Crystal & System & Functional & Remark & Intensity-weighted band center in the harmonic approximation [cm⁻¹] \\
\hline
(101) surface of α-cristobalite SiO2 with 4.9 Q³ silanols/nm² & band of the symmetric C-H stretch of CH3 bonded to Si (3 modes per cell) at the reacting site after the step Hf-O-H* + SiMe3(NMe2) → Hf-O-SiMe3* + HNMe2 (earlier: HfCl4 binds at O-H and loses Cl as HCl, then H2O replaces the grafted group's Cl with OH, releasing HCl (three times)), 1.6 nm² cell & DFT-PBEsol & such values missed their lab check in r2SCAN+rVV10; another conformer than in r2SCAN+rVV10; the product may have lower forms & 2950 \\